The reaction O-H* + Mo(NtBu)2(NMe2)2 → O-Mo(NtBu)(NHtBu)(NMe2)2* (Mo(NtBu)2(NMe2)2 = bis(tert-butylimido)bis(dimethylamido)molybdenum) on hydroxylated m-ZrO2(-111) slab carrying 4.5 bridging OH per nm² (1.33 nm² cell) was studied in optB88-vdW//r2SCAN+rVV10 (remark: r2SCAN+rVV10 missed its lab check on barriers; includes a rearrangement of the surface), where its energy barrier with respect to the adsorbed state equals 0.29 eV.
Within HSE06-D3(BJ)//r2SCAN+rVV10, the reaction O-H* + EtI → O-C2H5* + HI (EtI = iodoethane) on amorphous Al2O3 with 7.2×10¹⁴ OH/cm² (1.11 nm² cell) (remark: r2SCAN+rVV10 missed its lab check on barriers; one patch of a glass that a learned potential made; other bonds change too; the slab has a lower form) is found to have an energy barrier with respect to the adsorbed state of 0.92 eV, an apparent barrier (transition state vs. separated reactants) of 0.15 eV and a largest step barrier relative to a minimum on the path of 1.13 eV.
The etch step *Hf + *NH2 + HF(g) → *Hf-F + NH3(g) (HF turning NH2 into NH3) on aminated (001) surface of monoclinic HfO2, with 3.8 bridging NH2 and 3.8 bridging OH per nm² (1.06 nm² cell) was studied in r2SCAN+rVV10 (remark: not checked against measurements; no saddle was found; the barrier from the intact adsorbed state is unknown; the surface is metastable, as it has a lower form), where its forward activation energy, relative to the initial state (IS) equals 0.00 eV.
Within RPBE//r2SCAN+rVV10, the reaction Ru(dmbd)(CO)3 → Ru(dmbd)(CO)2* + CO* (Ru(dmbd)(CO)3 = tricarbonyl(2,3-dimethylbutadiene)ruthenium) on bare cobalt(0001) (0.84 nm² cell) (remark: r2SCAN+rVV10 missed its lab check on barriers) is found to have an energy barrier with respect to the adsorbed state of -0.05 eV and an apparent barrier (transition state vs. separated reactants) of 0.02 eV.